{"compound": "tetragonal LaScAl2O6", "space_group": "I-42m", "method": "PBE", "electron band mass [m0]": 1.23}